DFT results

crystal & system & functional & remark & result \\
\hline
BAs (F-43m) with a substitutional carbon concentration of 1.1×10²¹ cm⁻³ (3.12% of the boron sublattice) & periodically repeated neutral dopants, lattice constants fixed at the undoped r2SCAN values, no SOC & TASK on r2SCAN geometries & not checked against measurements; its carriers are neither clearly free nor bound & M$_{rms}$·V$_{cell}$ for dopant scattering of electrons (q = 0.66 Å⁻¹, states 0.01 eV from E$_{c}$) 65 eV Å³ \\
reaction Cu(hfac)(vtms)* → Cu(CF3C(O)CC(CF3)O)(vtms)* + H* on Cu(111) & hfac: hexafluoroacetylacetonate, vtms: vinyltrimethylsilane, SiC5H12 & RPBE//rev-vdW-DF2 & - & transition-state energy referenced to the vapor-phase reactant 3.64 eV \\